Simulation summary

When La3Cu4Ga2 in C2/m, No. 12 is calculated with r2SCAN, the La 5d contribution to N(E_F) in states per eV per La atom is 1.26, the La 4f contribution to N(E_F) in states per eV per La atom is 0.11, the Cu 3d contribution to N(E_F) in states per eV per Cu atom is 0.12, the Ga 4s contribution to N(E_F) in states per eV per Ga atom is 0.035 and the Ga 4p contribution to N(E_F) in states per eV per Ga atom is 0.66. When Y2GaSe in Cmcm, No. 63 is calculated with r2SCAN, the Y 4d contribution to N(E_F) in states per eV per Y atom is 0.58, the Ga 4s contribution to N(E_F) in states per eV per Ga atom is 0.012, the Ga 4p contribution to N(E_F) in states per eV per Ga atom is 0.25 and the Se 4p contribution to N(E_F) in states per eV per Se atom is 0.049. We ran r2SCAN on GdCo9Si2 in I4_1/amd, No. 141 and found that its Gd 5d contribution to N(E_F) in states per eV per Gd atom is 0.49, its Gd 4f contribution to N(E_F) in states per eV per Gd atom is 0.022, its Co 3d contribution to N(E_F) in states per eV per Co atom is 0.70 and its Si 3p contribution to N(E_F) in states per eV per Si atom is 0.38. We ran r2SCAN+rVV10 on Ca2Au2BiSb in Pm, No. 6 and found that its Ca 3d contribution to N(E_F) in states per eV per Ca atom is 0.016, its Au 5d contribution to N(E_F) in states per eV per Au atom is 0.005, its Bi 6s contribution to N(E_F) in states per eV per Bi atom is 0.010, its Bi 6p contribution to N(E_F) in states per eV per Bi atom is 0.034, its Sb 5s contribution to N(E_F) in states per eV per Sb atom is 0.006 and its Sb 5p contribution to N(E_F) in states per eV per Sb atom is 0.034. We ran r2SCAN on SrCa10Ag3 in Fm-3m, No. 225 and found that its Sr 4d contribution to N(E_F) in states per eV per Sr atom is 1.19, its Ca 3d contribution to N(E_F) in states per eV per Ca atom is 0.60 and its Ag 4d contribution to N(E_F) in states per eV per Ag atom is 0.024. When Ta2SeS3 in P-6m2, No. 187 is calculated with r2SCAN+rVV10, the Ta 5d contribution to N(E_F) in states per eV per Ta atom is 1.04, the Se 4p contribution to N(E_F) in states per eV per Se atom is 0.15 and the S 3p contribution to N(E_F) in states per eV per S atom is 0.14. We ran r2SCAN+U on Sr3YCo2O8 in Pm, No. 6 and found that its Sr 4d contribution to N(E_F) in states per eV per Sr atom is 0.004, its Y 4d contribution to N(E_F) in states per eV per Y atom is 0.005, its Co 3d contribution to N(E_F) in states per eV per Co atom is 0.14 and its O 2p contribution to N(E_F) in states per eV per O atom is 0.055. We ran r2SCAN on Rb2PaWO6 in Fm-3m and found that its Pa 6d contribution to N(E_F) in states per eV per Pa atom is 0.27, its Pa 5f contribution to N(E_F) in states per eV per Pa atom is 1.52, its W 5d contribution to N(E_F) in states per eV per W atom is 2.12 and its O 2p contribution to N(E_F) in states per eV per O atom is 0.090. We ran r2SCAN on MgTi2Co2Ir2Al in P-4m2, No. 115 and found that its Ti 3d contribution to N(E_F) in states per eV per Ti atom is 0.36, its Co 3d contribution to N(E_F) in states per eV per Co atom is 0.27, its Ir 5d contribution to N(E_F) in states per eV per Ir atom is 0.20 and its Al 3p contribution to N(E_F) in states per eV per Al atom is 0.16. When Au7GaAl2 in C2/c is calculated with r2SCAN, the Au 5d contribution to N(E_F) in states per eV per Au atom is 0.075, the Ga 4s contribution to N(E_F) in states per eV per Ga atom is 0.11, the Ga 4p contribution to N(E_F) in states per eV per Ga atom is 0.29 and the Al 3p contribution to N(E_F) in states per eV per Al atom is 0.29. We ran r2SCAN on LaCoSb in Cmcm and found that its La 5d contribution to N(E_F) in states per eV per La atom is 0.90, its La 4f contribution to N(E_F) in states per eV per La atom is 0.080, its Co 3d contribution to N(E_F) in states per eV per Co atom is 0.79, its Sb 5s contribution to N(E_F) in states per eV per Sb atom is 0.006 and its Sb 5p contribution to N(E_F) in states per eV per Sb atom is 0.12. We ran r2SCAN on TaFeIrAl in F-43m, No. 216 and found that its Ta 5d contribution to N(E_F) in states per eV per Ta atom is 0.22, its Fe 3d contribution to N(E_F) in states per eV per Fe atom is 0.42, its Ir 5d contribution to N(E_F) in states per eV per Ir atom is 0.22 and its Al 3p contribution to N(E_F) in states per eV per Al atom is 0.14. When ScAuAl in Pnma, No. 62 is calculated with r2SCAN, the Sc 3d contribution to N(E_F) in states per eV per Sc atom is 0.92, the Au 5d contribution to N(E_F) in states per eV per Au atom is 0.072 and the Al 3p contribution to N(E_F) in states per eV per Al atom is 0.34. We ran r2SCAN on Ni6Pt5Ge in Immm, No. 71 and found that its Ni 3d contribution to N(E_F) in states per eV per Ni atom is 1.51, its Pt 5d contribution to N(E_F) in states per eV per Pt atom is 0.62, its Ge 4s contribution to N(E_F) in states per eV per Ge atom is 0.071 and its Ge 4p contribution to N(E_F) in states per eV per Ge atom is 0.26. When CoPtGeAs in P3m1, No. 156 is calculated with r2SCAN, the Co 3d contribution to N(E_F) in states per eV per Co atom is 0.82, the Pt 5d contribution to N(E_F) in states per eV per Pt atom is 0.25, the Ge 4s contribution to N(E_F) in states per eV per Ge atom is 0.043, the Ge 4p contribution to N(E_F) in states per eV per Ge atom is 0.25, the As 4s contribution to N(E_F) in states per eV per As atom is 0.049 and the As 4p contribution to N(E_F) in states per eV per As atom is 0.35. We ran r2SCAN on ScRhGa3 in Pm-3m, No. 221 and found that its Sc 3d contribution to N(E_F) in states per eV per Sc atom is 0.60, its Rh 4d contribution to N(E_F) in states per eV per Rh atom is 0.56, its Ga 4s contribution to N(E_F) in states per eV per Ga atom is 0.062 and its Ga 4p contribution to N(E_F) in states per eV per Ga atom is 0.21.